Calculated properties

Formula; Symmetry; Theory; Result; measured
RbTl2TcBr8; P2/m; r²SCAN+rVV10; "rubidium electric field gradient (Vzz) 2.42 ×10²¹ V/m²; (Vxx − Vyy)/Vzz at the Rb site 0.03; unsigned quadrupole coupling constant (QCC) of Rb 7.80 MHz; frequency of the uppermost Rb NQR line 3.90 MHz; thallium electric field gradient (Vzz) -9.87 ×10²¹ V/m²; (Vxx − Vyy)/Vzz at the Tl site 0.17"; -
chromium trifluoride; #12; r²SCAN+U+rVV10; "formation energy relative to the convex hull 99 meV/atom; ρ_calc 3.67 g/cm^3"; CrF3 (R-3c): density 3.8 g/cm³ (288 to 298 K)
HfV4Mo5; P4/mmm; r²SCAN; worst-axis ρ0λ 12.6 ×10⁻¹⁶ Ω m²; -
Ti3MnAl2; Cmmm; r²SCAN; "occupation n_3d per Ti atom 3.0; occupied Ti 3d band center relative to the Fermi level -2.01 eV; occupation n_3d per Mn atom 6.0; occupied Mn 3d band center relative to the Fermi level -1.92 eV; occupation n_3p per Al atom 2.5; occupied Al 3p band center relative to the Fermi level -3.19 eV"; -
K₂USnO₆; #225; r²SCAN; "occupation n_5s per Sn atom 0.7; normalized first moment of the occupied Sn 5s projected density of states about the VBM -6.31 eV; occupation n_5p per Sn atom 0.9; normalized first moment of the occupied Sn 5p projected density of states about the VBM -3.55 eV; occupation n_2p per O atom 4.8; normalized first moment of the occupied O 2p projected density of states about the VBM -1.76 eV"; -
Nb₄Rh₅Zn; #123; r²SCAN; "Fermi-level DOS projected onto Nb 4d orbitals (per eV per Nb atom) 1.05; Fermi-level DOS projected onto Rh 4d orbitals (per eV per Rh atom) 0.47; Fermi-level DOS projected onto Zn 3d orbitals (per eV per Zn atom) 0.016"; -
Cu₂CrTe₄; #121; r²SCAN+rVV10; "⟨q_Bader⟩(Cu) 0.13 e; ⟨q_Bader⟩(Cr) 0.89 e; ⟨q_Bader⟩(Te) -0.29 e"; -
gold(III) selenide; #15; r²SCAN+rVV10; "average Bader volume of Au 22.7 Å³; average Bader volume of Se 25.8 Å³"; -
CaRh₃GaSi; #187; r²SCAN; "L* 84; CIELAB a* (+ red, − green) -6; b* 11; C* (CIELAB color) 12"; -
Pd₈Zn₂Bi; #12; r²SCAN; "dNN(Pd–Zn) 2.57 Å; dNN(Pd–Bi) 2.70 Å"; -
NbNi₄P₁₆; #15; r²SCAN; mean atomic volume 14.8 Å3/atom; -
MnTa3S8; P63mc; r²SCAN; "magnitude of the Mn spin magnetic moment with spin-orbit coupling 4.05 Bohr magnetons; net spin moment with SOC 4.78 μB per formula unit"; -